DFT results

compound; space group; system; method; remark; b(⁹¹Zr) (axial hf coupling, A∥ = a + 2b) [MHz]
monoclinic ZrO2; P21/c; Au on Zr's site, charge -2, spin 1/2, about C1 symmetry, nucleus: Zr with 7 O at 2.00 to 2.28 Å, 3.67 Å from the atom with the most spin; PBEsol on HSE06 geometries; "hardly checked against measurements for such a metal; the isotropic part lacks core polarization"; -1.06
ordered Hf₀.₅Zr₀.₅O₂; Pc; Si_Hf-Oᵢ, polar orthorhombic phase, Hf and Zr in alternate (001) planes, charge +1, spin 1/2, about C1 symmetry, nucleus: Zr with 7 O at 2.03 to 2.31 Å, 2.91 Å from the atom with the most spin; r²SCAN on HSE06 geometries; "this charge is never the stable one; the isotropic part lacks core polarization; in a test radical the isotropic part was over 25% off the all-electron value"; -1.74